Simulation summary

At the r²SCAN level, the 12 non-hydroxyl O atoms (those within 4 Å of the defect) at interstitial H (charge +1; as a hydroxyl; nearest metals Zn at 2.4 Å, Zn at 2.5 Å, Zn at 2.5 Å, Zn at 2.6 Å and Ga at 2.8 Å) in amorphous 1:3:6 indium-gallium-zinc oxide (remark: not checked against measurements; a learned potential made the glass; without the cell's charged background, about 0.2 eV higher per unit of positive charge) shows a mean initial-state O 1s binding-energy shift (relative to the same atoms without the defect) of 0.13 eV.
At the r²SCAN level, the 12 O atoms (those within 4 Å of the defect) at an O vacancy (charge +2; the missing O was bonded to 2 In and 2 Ga; nearest metals Ga at 2.2 Å, In at 2.3 Å, In at 2.5 Å, Ga at 2.8 Å and Zn at 3.3 Å) in amorphous 4:1:1 indium-gallium-zinc oxide (remark: not checked against measurements; a learned potential made the glass; includes a lasting rearrangement of the glass; without the cell's charged background, about 0.2 eV higher per unit of positive charge) shows a mean initial-state O 1s binding-energy shift (relative to the same atoms without the defect) of 0.11 eV.
According to r²SCAN, the 13 O atoms (those within 4 Å of the defect) at an O vacancy holding one H (charge -1; as H on metal; the missing O was bonded to 1 In, 1 Ga and 2 Zn; nearest metals Ga at 1.9 Å, Zn at 2.1 Å, In at 2.3 Å, Ga at 2.4 Å and Zn at 2.5 Å) in InGaZnO4 (amorphous, quench rate = 270 K/ps) (remark: not checked against measurements; a learned potential made the glass; metals trap two of the electrons, and in HSE06 such forms are almost never as stable as charge +1; without the cell's charged background, about 0.2 eV higher per unit of positive charge) has a mean initial-state O 1s binding-energy shift (relative to the same atoms without the defect) of 0.13 eV.
At the r²SCAN level, the 11 O atoms (those within 4 Å of the defect) at an O vacancy (charge +2; the missing O was bonded to 2 In and 2 Zn; nearest metals Zn at 1.9 Å, In at 2.2 Å, In at 2.3 Å, Zn at 2.6 Å and Ga at 3.2 Å) in amorphous 5:1:6 indium-gallium-zinc oxide (remark: not checked against measurements; a learned potential made the glass; without the cell's charged background, about 0.2 eV higher per unit of positive charge) shows a mean initial-state O 1s binding-energy shift (relative to the same atoms without the defect) of 0.05 eV.
At the PBEsol on HSE06 geometries level, the model's 12 O atoms bonded to three In and one Zn in the amorphous In3GaZn2O8 in a stack of HfO2 on In3GaZn2O8 (both amorphous) (remark: atoms' shifts narrowly missed their lab check; one small model of the interface) shows a mean initial-state O 1s binding-energy shift (relative to the mean line inside the amorphous In3GaZn2O8) of 0.11 eV, a lowest initial-state O 1s binding-energy shift (relative to the mean line inside the amorphous In3GaZn2O8) of -0.45 eV and a highest initial-state O 1s binding-energy shift (relative to the mean line inside the amorphous In3GaZn2O8) of 0.45 eV.
According to r²SCAN, the 12 O atoms (those within 4 Å of the defect) at interstitial H (charge -1; as H on metal; nearest metals Zn at 1.8 Å, In at 1.8 Å, Ga at 2.3 Å, Zn at 2.6 Å and In at 3.5 Å) in amorphous 3:1:2 indium-gallium-zinc oxide (remark: not checked against measurements; a learned potential made the glass; usually not the lowest form at this charge; without the cell's charged background, about 0.2 eV higher per unit of positive charge) has a mean initial-state O 1s binding-energy shift (relative to the same atoms without the defect) of -0.08 eV.
According to r²SCAN, the 11 non-hydroxyl O atoms (those within 4 Å of the defect) at interstitial H (charge +1; as a hydroxyl; nearest metals Zn at 2.3 Å, Zn at 2.4 Å, Zn at 2.5 Å, Zn at 2.6 Å and In at 2.7 Å) in amorphous In-Ga-Zn oxide (In:Ga:Zn = 1:1:4) (remark: not checked against measurements; a learned potential made the glass; without the cell's charged background, about 0.2 eV higher per unit of positive charge) has a mean initial-state O 1s binding-energy shift (relative to the same atoms without the defect) of 0.09 eV.
According to r²SCAN, the 13 non-hydroxyl O atoms (those within 4 Å of the defect) at interstitial H (charge -1; as a hydroxyl; nearest metals Ga at 2.4 Å, Ga at 2.4 Å, Ga at 2.5 Å, In at 2.7 Å and In at 2.9 Å) in amorphous In-Ga-Zn oxide (In:Ga:Zn = 1:4:1) (remark: not checked against measurements; a learned potential made the glass; metals trap two of the electrons, and in HSE06 such forms are almost never as stable as charge +1; includes a lasting rearrangement of the glass; without the cell's charged background, about 0.2 eV higher per unit of positive charge) has a mean initial-state O 1s binding-energy shift (relative to the same atoms without the defect) of -0.14 eV.
At the r²SCAN level, the 90 O atoms in amorphous In-Ga-Zn oxide (In:Ga:Zn = 1:1:2) (defect-free, quenched sample 3) (remark: not checked against measurements; a learned potential made the glass) shows a mean initial-state O 1s binding-energy shift (of the 3 bonded to 1 In and 2 Zn, relative to the mean of all) of -0.42 eV, a mean initial-state O 1s binding-energy shift (of the 7 bonded to 1 In and 3 Zn, relative to the mean of all) of -0.01 eV and a mean initial-state O 1s binding-energy shift (of the 4 bonded to 4 Zn, relative to the mean of all) of -0.12 eV.
According to PBEsol on HSE06 geometries, the model's 2 O atoms bonded to two Al and one Ga in the amorphous Al2O3 in a stack of Al2O3 on In3GaZn2O8 (both amorphous) (remark: atoms' shifts narrowly missed their lab check; one small model of the interface; includes this model's interface dipole) has a mean initial-state O 1s binding-energy shift (relative to the mean line inside the amorphous In3GaZn2O8) of -0.26 eV, a lowest initial-state O 1s binding-energy shift (relative to the mean line inside the amorphous In3GaZn2O8) of -0.63 eV and a highest initial-state O 1s binding-energy shift (relative to the mean line inside the amorphous In3GaZn2O8) of 0.12 eV.
At the r²SCAN level, the 16 non-hydroxyl O atoms (those within 4 Å of the defect) at an O vacancy holding two H (charge +2; as one H on metal and a hydroxyl; the missing O was bonded to 1 In, 2 Ga and 1 Zn; nearest metals Ga at 1.7 Å, Ga at 2.2 Å, In at 2.4 Å, Zn at 2.5 Å and Zn at 3.6 Å) in amorphous 1:2:1 indium-gallium-zinc oxide (remark: not checked against measurements; a learned potential made the glass; without the cell's charged background, about 0.2 eV higher per unit of positive charge) shows a mean initial-state O 1s binding-energy shift (relative to the same atoms without the defect) of 0.07 eV.
According to r²SCAN, the 99 O atoms in amorphous 2:1:1 indium-gallium-zinc oxide (quenched sample no. 3, free of defects) (remark: not checked against measurements; a learned potential made the glass) has a mean initial-state O 1s binding-energy shift (of the 11 bonded to 2 In and 1 Ga, relative to the mean of all) of 0.03 eV, a mean initial-state O 1s binding-energy shift (of the 3 bonded to 2 In and 2 Ga, relative to the mean of all) of 0.31 eV, a mean initial-state O 1s binding-energy shift (of the 11 bonded to 2 In, 1 Ga and 1 Zn, relative to the mean of all) of 0.15 eV, a mean initial-state O 1s binding-energy shift (of the 3 bonded to 2 In and 1 Zn, relative to the mean of all) of -0.07 eV, a mean initial-state O 1s binding-energy shift (of the 3 bonded to 2 In and 2 Zn, relative to the mean of all) of 0.29 eV and a mean initial-state O 1s binding-energy shift (of the 9 bonded to 3 In, relative to the mean of all) of -0.41 eV.
At the PBEsol on r2SCAN geometries level, the model's 7 O atoms bonded to two Hf and two Mo in the monoclinic HfO2(010) in a stack of monoclinic HfO2(010) between Mo(110) electrodes (remark: atoms' shifts narrowly missed their lab check; one small model of the interface; the shift's zero is unsure by a few tenths of an eV) shows a mean initial-state O 1s binding-energy shift (relative to the mean line 3 to 5.5 Å from the metal in the monoclinic HfO2(010)) of 0.47 eV, a lowest initial-state O 1s binding-energy shift (relative to the mean line 3 to 5.5 Å from the metal in the monoclinic HfO2(010)) of 0.32 eV and a highest initial-state O 1s binding-energy shift (relative to the mean line 3 to 5.5 Å from the metal in the monoclinic HfO2(010)) of 0.58 eV.
At the r²SCAN level, the 16 O atoms (those within 4 Å of the defect) at an O vacancy holding two H (charge 0; as two H on metals; the missing O was bonded to 4 Ga; nearest metals Ga at 1.6 Å, Ga at 2.1 Å, Ga at 2.3 Å, Ga at 2.3 Å and Ga at 3.2 Å) in amorphous In-Ga-O with In:Ga = 1:2 (remark: not checked against measurements; a learned potential made the glass) shows a mean initial-state O 1s binding-energy shift (relative to the same atoms without the defect) of -0.03 eV.
According to r²SCAN, the 18 O atoms (those within 4 Å of the defect) at an O vacancy holding one H (charge -1; as H on metal; the missing O was bonded to 1 In and 3 Zn; nearest metals Zn at 1.5 Å, Zn at 1.7 Å, Zn at 1.8 Å, Zn at 2.6 Å and Zn at 2.9 Å) in amorphous In-Zn-O with In:Zn = 1:3 (remark: not checked against measurements; a learned potential made the glass; metals trap two of the electrons, and in HSE06 such forms are almost never as stable as charge +1; without the cell's charged background, about 0.2 eV higher per unit of positive charge) has a mean initial-state O 1s binding-energy shift (relative to the same atoms without the defect) of -0.06 eV.
According to r²SCAN, the 12 O atoms (those within 4 Å of the defect) at interstitial H (charge -1; as H on metal; nearest metals In at 1.9 Å, In at 2.0 Å, In at 2.2 Å, In at 3.2 Å and Zn at 3.3 Å) in amorphous In-Zn-O with In:Zn = 5:1 (remark: not checked against measurements; a learned potential made the glass; usually not the lowest form at this charge; without the cell's charged background, about 0.2 eV higher per unit of positive charge) has a mean initial-state O 1s binding-energy shift (relative to the same atoms without the defect) of -0.24 eV.
At the r²SCAN level, the 18 non-hydroxyl O atoms (those within 4 Å of the defect) at an O vacancy holding two H (charge +2; as one H on metal and a hydroxyl; the missing O was bonded to 1 In and 2 Ga; nearest metals Ga at 1.6 Å, In at 2.1 Å, Ga at 2.7 Å, Ga at 3.0 Å and In at 3.2 Å) in amorphous In-Ga-O with In:Ga = 1:1 (remark: not checked against measurements; a learned potential made the glass; without the cell's charged background, about 0.2 eV higher per unit of positive charge) shows a mean initial-state O 1s binding-energy shift (relative to the same atoms without the defect) of 0.13 eV.
At the r²SCAN level, the 10 non-hydroxyl O atoms (those within 4 Å of the defect) at interstitial H (charge +1; as a hydroxyl; nearest metals Zn at 2.4 Å, In at 2.4 Å, Zn at 2.6 Å, Ga at 2.7 Å and Zn at 2.9 Å) in amorphous In-Ga-Zn oxide (In:Ga:Zn = 2:2:1) (remark: not checked against measurements; a learned potential made the glass; without the cell's charged background, about 0.2 eV higher per unit of positive charge) shows a mean initial-state O 1s binding-energy shift (relative to the same atoms without the defect) of 0.10 eV.
According to r²SCAN, the 90 O atoms in amorphous Ga-Zn-O with Ga:Zn = 1:1 (quenched sample no. 1, free of defects) (remark: not checked against measurements; a learned potential made the glass) has a mean initial-state O 1s binding-energy shift (of the 35 bonded to 2 Ga and 1 Zn, relative to the mean of all) of -0.02 eV, a mean initial-state O 1s binding-energy shift (of the 8 bonded to 2 Ga and 2 Zn, relative to the mean of all) of 0.03 eV, a mean initial-state O 1s binding-energy shift (of the 8 bonded to 3 Ga, relative to the mean of all) of 0.22 eV, a mean initial-state O 1s binding-energy shift (of the 10 bonded to 1 Ga and 2 Zn, relative to the mean of all) of -0.34 eV, a mean initial-state O 1s binding-energy shift (of the 20 bonded to 1 Ga and 3 Zn, relative to the mean of all) of 0.19 eV and a mean initial-state O 1s binding-energy shift (of the 3 bonded to 4 Zn, relative to the mean of all) of -0.10 eV.
At the r²SCAN level, the 12 O atoms (those within 4 Å of the defect) at an O vacancy holding one H (charge +1; as H on metal; the missing O was bonded to 1 In, 1 Ga and 2 Zn; nearest metals Ga at 1.8 Å, Zn at 2.0 Å, Zn at 2.4 Å, In at 2.6 Å and Zn at 3.5 Å) in amorphous 2:1:3 indium-gallium-zinc oxide (remark: not checked against measurements; a learned potential made the glass; without the cell's charged background, about 0.2 eV higher per unit of positive charge) shows a mean initial-state O 1s binding-energy shift (relative to the same atoms without the defect) of 0.14 eV.
At the PBEsol on HSE06 geometries level, the model's 5 O atoms bonded to two In and two Zn in the amorphous InGaZn4O7 in a stack of HfO2 on InGaZn4O7 (both amorphous) (remark: atoms' shifts narrowly missed their lab check; one small model of the interface) shows a mean initial-state O 1s binding-energy shift (relative to the mean line inside the amorphous InGaZn4O7) of -0.24 eV, a lowest initial-state O 1s binding-energy shift (relative to the mean line inside the amorphous InGaZn4O7) of -0.41 eV and a highest initial-state O 1s binding-energy shift (relative to the mean line inside the amorphous InGaZn4O7) of -0.03 eV.
According to r²SCAN, the 13 O atoms (those within 4 Å of the defect) at an O vacancy (charge +2; the missing O was bonded to 4 In and 1 Ga; nearest metals Ga at 2.2 Å, In at 2.2 Å, In at 2.4 Å, In at 2.5 Å and In at 2.6 Å) in amorphous In-Ga-O with In:Ga = 3:1 (remark: not checked against measurements; a learned potential made the glass; includes a lasting rearrangement of the glass; without the cell's charged background, about 0.2 eV higher per unit of positive charge) has a mean initial-state O 1s binding-energy shift (relative to the same atoms without the defect) of 0.28 eV.
According to r²SCAN, the 17 O atoms (those within 4 Å of the defect) at an O vacancy holding two H (charge 0; as two H on metals; the missing O was bonded to 4 In; nearest metals In at 1.8 Å, In at 2.4 Å, In at 2.5 Å, In at 3.1 Å and In at 3.7 Å) in amorphous-phase In2O3 (remark: not checked against measurements; a learned potential made the glass) has a mean initial-state O 1s binding-energy shift (relative to the same atoms without the defect) of -0.11 eV.
At the r²SCAN level, the 13 O atoms (those within 4 Å of the defect) at an O vacancy (charge 0; the missing O was bonded to 3 In; nearest metals In at 1.6 Å, In at 2.0 Å, In at 2.2 Å, Ga at 3.0 Å and Zn at 3.2 Å) in amorphous 4:2:3 indium-gallium-zinc oxide (remark: not checked against measurements; a learned potential made the glass) shows a mean initial-state O 1s binding-energy shift (relative to the same atoms without the defect) of 0.08 eV.